First-principles data

Q: What does DFT-PBEsol give for an antimony substitutional on silicon (SbSi) (next to 3 Ge, 5 Mo and 2 Si) in Mo<sub>3</sub>GeSi<sub>5</sub> (Fmm2, orthorhombic) (on 1 of 15 sublattice sites)?
A: The electronic density of states near the Fermi level (within about 0.4 eV) is 0.184 states/eV per atom.

Task: estimate the DFT-PBE result for PdSe<sub>2</sub>(010) (Pa-3, cubic) (9.5 Å thin film) (remark: doubtful: it includes the strain energy of another functional's geometry).
Answer: surface energy 0.13 J m⁻²

Q: What does DFT-PBEsol give for PtCu<sub>6</sub>(100) (C2/m, monoclinic) (12.9 Å thin film)?
A: The WF is 4.71 eV.

Q: What does HSE06@PBE give for a free-standing 2D crystal of Zn<sub>2</sub>PI (R3m, rhombohedral) (1 monolayer) (remark: doubtful)?
A: The ionization potential is 5.06 eV.

Q: What does DFT-PBEsol give for WIr<sub>2</sub> (Fd-3m, cubic)?
A: The electronic density of states near the Fermi level (within about 0.4 eV) is 1.137 states/eV per atom.

Q: What does DFT (LDA) give for neutral carbon at an interstitial site (C<sub>i</sub>) in ZnAg<sub>3</sub> (P6<sub>3</sub>/mmc, hexagonal) (periodic cell with 24 atoms) (remark: doubtful)?
A: The electronic density of states near the Fermi level (within about 0.4 eV) is 0.266 states/eV per atom.

Q: What does DFT-PBE give for CoNiCu<sub>2</sub> (Cm, monoclinic)?
A: The ΔE<sub>f</sub> is 0.09 eV atom⁻¹.

Q: What does r²SCAN+rVV10 give for a neutral vacant cadmium site (VCd) (site 4 of 7) in Cd<sub>7</sub>S<sub>5</sub>Se<sub>2</sub> (R3m, rhombohedral) (periodic cell with 42 atoms) (remark: doubtful: the moment doesn't fit the electron count, so bands are partly filled on this k-mesh)?
A: The net spin magnetic moment per cell is 1.628 μ_B and the highest spin magnetic moment among all atomic sites is 0.227 μ_B.

Task: estimate the DFT-PBE result for a boron substitutional on silicon (BSi) (site 1 of 2) in HfZrSi<sub>2</sub>O<sub>8</sub> (I-4, tetragonal) (on 1 of 4 sublattice sites).
Answer: computed max. energy gap near E<sub>F</sub> 3.893 eV and computed ε(lowest unoccupied) − ε(highest occupied) 0.000 eV

Task: estimate the DFT-PBE result for a copper substitutional on zinc (CuZn) (site 1 of 2) in MgZnO<sub>2</sub> (P3m1, trigonal) (on 1 of 8 sublattice sites).
Answer: ΔE<sub>sub</sub> 2.51 eV

Q: What does DFT-PBEsol give for a neutral vacant oxygen site (VO) (site 1 of 2) in Ag<sub>3</sub>O<sub>4</sub> (P2<sub>1</sub>/c, monoclinic) (28-atom cell, Ag-rich growth conditions)?
A: The ΔE<sub>f</sub> is 0.91 eV.

In the lab, GaInO3 (β-Ga2O3 type, C2/m) shows a band gap of 3.3 eV (approximate).
Q: What does GLLB-SC give for GaInO3 (R3c)?
A: The computed E<sub>g</sub> (direct) is 3.722 eV.